Simulation summary

reduced-density amorphous InGaZnO$_4$ (ρ = 5.53 g cm⁻³), O atom (bonded to 2 In, 1 Ga and 1 Zn; 3.98 Å from the defect) at an O vacancy (charge +2; the missing O was bonded to 3 In and 1 Ga; nearest metals Ga at 2.1 Å, In at 2.4 Å, In at 2.4 Å, In at 2.6 Å and In at 3.1 Å) by HSE06 on r2SCAN geometries (remark: such values missed their lab check; a learned potential made the glass) → oxygen-17 quadrupolar coupling C_Q 2.88 MHz